{"formula": "CdCu₂SiTe₂Se₂", "sg": "Fmm2", "xc": "strained cells' stresses (r2SCAN)", "longitudinal modulus, as AMSET was given it [GPa]": 91}
{"formula": "calcium ferrite", "sg": "Pnma", "observed": "ordered moment 4 μB (for Fe, 4.2 K)", "xc": "r2SCAN+U", "largest atomic moment [μB]": 3.97, "magnetisation [T]": 0.00, "lead of parallel spins over the best other order [meV per magnetic atom]": -96}
{"formula": "CrNbGe", "sg": "P-62m", "xc": "GGA-PBEsol", "density [g/cm³]": 8.40, "energy above competing phases [meV/atom]": 50, "states at Fermi level [per eV per atom]": 0.56}
{"formula": "trigonal chromium sesquisulfide(0001)", "xc": "r²SCAN", "remark": "may be polar", "surface energy [J/m²]": 0.89}
{"formula": "CdNdCsTe₃", "sg": "Cmcm", "xc": "r²SCAN", "shear modulus [GPa]": 10.6, "Young's modulus [GPa]": 26.6}
{"formula": "orthorhombic indium molybdate", "xc": "r²SCAN", "energy of formation [eV per atom]": -2.04}
{"formula": "NbTi₄Ge₃", "sg": "P-31m", "case": "spin-orbit: if heavy", "xc": "r²SCAN", "logarithmic mean energy of the phonons that couple in r2SCAN, with any correction for spin-orbit coupling [meV]": 19.8, "London penetration depth without defects in r2SCAN, with any correction for spin-orbit coupling [nm]": 108, "coherence length without defects in r2SCAN, with any correction for spin-orbit coupling [nm]": 549, "product of λ and the phonons' mean square energy [meV²]": 213}
{"formula": "Cd₂Mg₂TeSe₃", "sg": "C2", "xc": "DD-r2SCANH with spin-orbit coupling", "calculated band gap [eV]": 2.83}
{"formula": "NiHo₂Si", "sg": "Amm2", "case": "spin-orbit: if heavy", "xc": "linear response in r2SCAN", "electron-phonon coupling λ": 0.37}
{"formula": "Si₃As₂O₉", "sg": "P6₃/m", "xc": "HSE06+D3", "calculated least direct gap [eV]": 6.68, "density [g/cm³]": 3.43, "energy above competing phases [meV/atom]": 28}
{"formula": "ScAgS₂", "sg": "R3m", "xc": "HSE06+D3", "remark": "without LO-TO splitting", "top optical phonon [cm⁻¹]": 394}
{"formula": "InZn₃CuS₅", "sg": "P1", "xc": "r2SCAN+rVV10", "density [g/cm³]": 4.45, "energy above competing phases [meV/atom]": 11, "cohesive energy [eV/atom]": 3.55}
{"formula": "Zn₂SiS₄", "sg": "I-4", "case": "temperature: 300", "xc": "Boltzmann equation in r2SCAN", "mean lattice thermal conductivity at 300 K by the Boltzmann equation in r2SCAN [W/(m K)]": 10.84, "lattice thermal conductivity in r2SCAN at 300 K in the worst direction [W/(m K)]": 10.28, "ratio of the lattice thermal conductivity in r2SCAN at 300 K in the best direction to that in the worst": 1.08, "mean width of the phonons, as a share of their frequency, in r2SCAN at 300 K [%]": 1.1, "share of the lattice thermal conductivity that is tunnelling between modes at 300 K by the Boltzmann equation in r2SCAN [%]": 0.72}
{"formula": "Zr₃Hf₆N(110)", "sg": "Cmc2₁", "xc": "r²SCAN", "surface energy [J/m²]": 1.98}
{"formula": "AgZn2GaS4", "sg": "I-42m", "xc": "HSE", "energy of formation [eV per atom]": -0.80}
{"formula": "CdCaSe₂", "sg": "P4/nmm", "xc": "HSE", "calculated least direct gap [eV]": 2.29, "calculated band gap with spin-orbit coupling [eV]": 1.87}
{"formula": "vanadium dioxide", "sg": "C2", "xc": "HSE", "remark": "the magnetic order is undecided", "net moment [μB per atom]": 0.33}
{"formula": "Bi₂OSe₂", "sg": "P4/nmm", "xc": "strained cells' stresses (r2SCAN+rVV10)", "longitudinal modulus, as AMSET was given it [GPa]": 98}
{"formula": "Ga₂ZnGeN₄", "sg": "I-42m", "xc": "r²SCAN", "density [g/cm³]": 6.07, "energy above competing phases [meV/atom]": 6, "cohesive energy [eV/atom]": 4.23}
{"formula": "Al₂CS", "sg": "I-42d", "xc": "HSE", "calculated least direct gap [eV]": 2.53}
{"formula": "H₆O₂TiF₆", "sg": "P4₁2₁2", "xc": "HSE", "calculated least direct gap [eV]": 7.14}
{"formula": "ZrGd₂O₅(11-2)", "sg": "C2/c", "xc": "r²SCAN", "ionization potential [eV]": 6.22}
{"formula": "Pt₅Cr₃", "sg": "Cmmm", "xc": "r²SCAN", "net moment [μB per atom]": 0.40}
{"formula": "Ag2AlBS4", "sg": "I-4", "xc": "an optimally tuned hybrid (PBE-based, with a spin-orbit correction)", "calculated excess of the least direct gap over the band gap, by the optimally tuned hybrid [eV]": 0.19}